Computed values

## Zn2Hg3Se2Te3 (Cm)
M06-SX results
remark: doubtful: it includes the strain energy of another functional's geometry
enthalpy of mixing ΔH_mix from the Imm2 end members Zn₅Se₂Te₃ and Hg₅Se₂Te₃: 2.711 meV per atom